First-principles data

SnPb2O4 in Pmc2_1 by MS2 (remark: doubtful: it includes the strain energy of another functional's geometry) → formation energy from the elements -1.2 eV per atom